Compound, Symmetry, System, Functional, Density of states N(E) averaged over approximately EF ± 0.4 eV [states/eV per atom]
rhombohedral ordered Zr0.5Ti0.5N, R-3m, -, PBE+U, 0.399
tetragonal La1 P2 Ru2, I4/mmm, "substitutional silver impurity at the ruthenium site (AgRu), 10% Ag substitution", r²SCAN, 0.472